| crystal | case | method | remark | ¹⁷O quadrupolar coupling constant C_Q [MHz] | asymmetry parameter η of the electric field gradient tensor |
|---|---|---|---|---|---|
| a-InGaZnO4 (cooling rate 270 K/ps) | O atom (bonded to 1 In and 2 Ga at 1.82 to 2.09 Å), defect-free, melt-quenched sample 6 | DFT (r2SCAN) | such values missed their lab check; a learned potential made the glass | 5.27 | 0.70 |